First-principles data

1. Hf(HI)(NH)I2 adsorbate on the Hf/N-terminated HfN(100) facet: rev-vdW-DF2 (remark: the program warned about an electronic state) Hf-N bond length within the adsorbate 1.98 Å, N-H bond length within the adsorbate 1.02 Å